Calculated properties

ordered Cd0.25Zn0.75O (Pmm2), nickel-on-zinc substitution (site 2 of 2), 1/12 substitution / r2SCAN / net spin magnetisation per cell: 2.031 μ_B / maximum local spin moment: 1.636 μ_B
NaGeP (P63mc), neutral P vacancy, 24-atom cell, from the pure elements / HSE06 (remark: doubtful: it includes the strain energy of another functional's geometry) / E_form: 1.96 eV
Fe3ZnC (Pm-3m), Ga substituting for Zn, 1 in 8 / MACE-MPA-0 (machine-learned potential) / substitution energy E_sub: -0.35 eV
HfPdCuSi2 (I-4m2), (100) facet, film 7.5 angstroms in thickness / HSE06 / calculated bandgap energy: 0.00 eV
Si (C2/m), (010) surface, 7.7 Å film, hydrogen-capped / LDA / electron affinity χ: 3.33 eV
Hf2ZrIrAu2Al3 (Amm2), sodium-on-zirconium substitution, 1/4 substitution / PET-OMat-S (machine-learned potential) / substitution energy E_sub: 2.03 eV
Mg3MoN3 (Cmcm), germanium-on-nitrogen substitution (site 2 of 2), 1/12 substitution / r2SCAN (remark: doubtful: the cells may differ in a second way, such as a distortion that only some of them made, so their differences needn't come from the stated change) / lattice parameter a: 8.065 angstrom / lattice parameter b: 10.06 angstrom / c: 4.569 angstrom / ⟨d_NN⟩ (dopant site, 6-fold coordination): 2.545 angstrom / volumetric strain based on volume per atom: 14.52 %
Lu4Ru7Ge6 (Im-3m), neutral lutetium monovacancy, 34-site supercell, all Δμ = 0 relative to the elemental phases / r2SCAN / E_form: 4.67 eV
In2S3 (R-3c), Y substituting for In, 1 in 12 / r2SCAN / substitution energy E_sub: -3.86 eV
Ta4NbMo3 (Pmmm), neutral tantalum monovacancy (next to 6 Mo, 2 Nb and 6 Ta), cell size N_atoms = 32 / PBEsol / DOS near E_F (about ±0.4 eV): 0.935 states/eV per atom
VTeI (P2_1/m) / HSE06+D3 / avg. interlayer spacing: 6.805 angstrom
SnNi2Se3 (P-3m1), (0001) facet, film 15.2 angstroms in thickness / r2SCAN-L (remark: doubtful: it includes the strain energy of another functional's geometry) / surface formation energy: 0.20 J m⁻²
CrAlSe3 (P2_1/m) / PBEsol+U+SOC (remark: doubtful) / average electron effective mass: 1.18 m₀
In7P5Sb2 (Cm), zinc-on-indium substitution (site 6 of 7), 1/21 substitution / r2SCAN / lattice parameter a: 7.379 angstrom / lattice parameter b: 4.262 angstrom / c: 24.91 angstrom / ⟨d_NN⟩ (dopant site, 4-fold coordination): 2.507 angstrom / volumetric strain based on volume per atom: -1.655 %
Sr2GeO4 (Fddd) / HSE06 / lattice parameter a: 6.579 angstrom / lattice parameter b: 10.50 angstrom / c: 13.03 angstrom / mass density: 4.605 g cm⁻³ / mean NN distance: 1.967 angstrom / shortest nearest-neighbor distance: 1.764 angstrom
ordered CaIrGa0.5Al0.5 (C2/c) / PBEsol / atomic volume: 19.9 Å^3/atom